Calculated properties

harmonic transition-state theory on rev-vdW-DF2 gives *H₂O₂ → *OOH + *H on CH₂CHCH₂*-precovered Rh(111), 3.0 CH₂CHCH₂* nm⁻² (1.01 nm² cell) (remark: this method missed its lab check on clean surfaces' barriers; any barrier to entering the layer is left out; may be too fast, as any rise to the separated fragments isn't counted; a reactant or product has no intact minimum) a log10 of the reaction probability per collision from the gas (300 °C, if the layer doesn't block it) of -1.0.
PBEsol on r²SCAN geometries gives Au migration by the vacancy mechanism in Zr (P63/mmc) (on Zr's site, paired with a vacancy of Zr) (remark: the same calculation in r2SCAN missed its lab check on differences between solutes) an activation energy of diffusion with equilibrium vacancies of 3.00 eV and an activation energy of diffusion at a fixed vacancy concentration of 0.82 eV.
PBEsol ΔSCF on r²SCAN+rVV10 geometries predicts that an F atom (in F4S, which has no bond to the surface; bonded to S; one of 2 alike) of reacted SF6 (split into F4S (with no bond to the surface) and 2 × F (on Si)) on Si0.5Ge0.5(100), with OH on each dimer's Si and H on its Ge, on alternate sides of the row (coverage 0.82 per nm²) (remark: not checked against measurements; one random arrangement of the alloy; other products may be lower; less sure, as electrons probably drifted into a level that the hole pulls down) has a core-level F 1s binding-energy shift (relative to F bonded to S in gaseous SF6) of -2.15 eV.
r²SCAN + harmonic transition-state theory gives Pᵢ migration in ZrN (Fm-3m) (at rest P takes a site of N and pushes that atom out, under 1 bar of P2, as if the solution stayed dilute and no compound formed) (remark: not checked against measurements; the small cell strains the saddle, raising its energy) a log10 of the permeability in atoms/(m s) (100 °C) of -86.2, a log10 of the permeability in atoms/(m s) (400 °C) of -39.8 and a log10 of the permeability in atoms/(m s) (800 °C) of -18.2.
DFT-r2SCAN gives an O atom (bonded to 3 Ga; 3.68 Å from the defect) at an O vacancy (charge +2; the missing O was bonded to 1 In and 2 Ga; nearest metals Ga at 2.2 Å, Ga at 2.4 Å, Ga at 2.8 Å, Ga at 2.8 Å and In at 2.9 Å) in amorphous oxide of In and Ga in the atomic ratio 1:5 (remark: such values missed their lab check; a learned potential made the glass) a quadrupole coupling C_Q of ¹⁷O of 5.12 MHz and a field-gradient asymmetry η of 0.29.
PBEsol on r²SCAN geometries predicts that a Sc-on-Au substitution (ScAu) in AuAl₂ (Fm-3m) (rich limits set by the pure elements or spontaneous vacancies, ignoring other compounds) (remark: not checked against measurements) has a solution energy (Au-rich, Sc from bulk Sc) of 2.97 eV and a solution energy (Al-rich, Sc from bulk Sc) of 1.61 eV.
DFT-r2SCAN predicts that BAs (F-43m) with Ge on 1.56% of the B sites (5.7×10²⁰ cm⁻³) (periodic array of neutral dopants, at the undoped r2SCAN lattice, no spin-orbit coupling) (remark: not checked against measurements) has a dopant scattering potential for electrons (rms matrix element times cell volume, between states 0.66 Å⁻¹ apart and 0.01 eV from the band edge) of 10 eV Å³.
ωB97M-V/SMD//B3LYP-D4 predicts that the aqueous cleavage of the Si-N bond of Si(NH2)3-NH2 (a cluster model of silicon nitride) by OH⁻ (2 further explicit waters, etchant at 1 mol/L, associative path) (remark: this method missed its lab check; the change with temperature is unreliable; ωB97M-V's Si-N barriers are far below those from measured etch rates) has a Gibbs energy barrier at 80 °C (largest rise from the reactants or any minimum reached first) of 81.4 kJ/mol and a log10 of the Eyring rate per bond in s⁻¹ (80 °C, 1 mol/L of etchant) of 0.8.
LAK on r²SCAN geometries gives an O atom (of a hydroxyl; neighbours Ga at 1.88 Å (which has 4 O), Ga at 1.96 Å (5 O); H at 0.982 Å; 0.98 Å from the defect) at interstitial H (charge +1; as a hydroxyl; nearest metals Ga at 2.5 Å, Ga at 2.5 Å, Ga at 2.7 Å, Ga at 2.9 Å and Ga at 3.1 Å) in amorphous-phase Ga₂O₃ (remark: such values missed their lab check; a learned potential made the glass) a quadrupole coupling C_Q of ¹⁷O of 8.03 MHz and a field-gradient asymmetry η of 0.43.
DFT-HSE06 gives interstitial O at the interfaces of SiO₂ on both polar surfaces of Al₀.₂₅Ga₀.₇₅N (5.1 Å into the Al0.25Ga0.75N from interface 2, the N face, (000-1), of Al0.25Ga0.75N against SiO2, bonded to 2 Al + 2 Ga at charge +2, bonded to 3 Al at charge -2) (remark: one site in one model) a net spin moment (charge state -2) of 0.00 μB, a length of the O atom's shortest bond, to Al (charge state -2) of 1.765 Å and an intrinsic atomic orbital (IAO) charge of the O atom (charge state -2) of -0.98 e.
DFT-HSE06 predicts that a Pd-on-Cd substitution (PdCd) in zinc-blende CdTe (F-43m) (with the pure elements as reservoirs) (remark: a hybrid suits this metal reservoir poorly; not checked against measurements) has a formation energy with Fermi level in mid gap of 1.63 eV, a most stable charge with Fermi level in mid gap of -1 e, a formation energy with Fermi level at valence band top (charge +1) of 1.55 eV, a formation energy with Fermi level at valence band top (charge 0) of 1.68 eV, a formation energy with Fermi level at valence band top (charge -1) of 2.42 eV and a formation energy with Fermi level at valence band top (charge -2) of 3.98 eV.
rev-vdW-DF2 gives the reaction Cu(dmap)* → Cu(CH3N(CH3)CH2C(CH3)O)* + H* on Al/Cu-terminated θ-CuAl2(101) (dmap: 1-dimethylamino-2-propoxide) (remark: the barrier may be too low, as DFT didn't follow the whole path) a C-H distance in the transition state (breaking bond) of 2.39 Å, a magnitude of the transition state's imaginary frequency (rigid slab) of 90 cm-1, a net Bader charge on the adsorbate in the transition state of -1.64 e and a zero-point correction to the forward barrier of -0.22 eV.